{"formula": "Ruddlesden-Popper Sr4Ti3O10 with 2 La for Sr and 2 Sc for Ti in 2 formula units", "case": "lowest arrangement found, stress-free, space group P1", "xc": "DD-PBE0 on r2SCAN+rVV10 geometries", "remark": "not checked against measurements; the Ruddlesden-Popper cell can't hold tilts that may lower it", "theoretical E_g [eV]": 3.80}